First-principles data

When a (100) film of Ti2C (about 10 Å thick, with Ta for the outermost Ti) is calculated with PBEsol, the mean nearest-neighbour distance is 2.095 Å, the separation of the outermost nuclei along the surface normal is 8.852 Å and the first-neighbor distance from a substitutional site to the film's host atoms is 2.068 Å.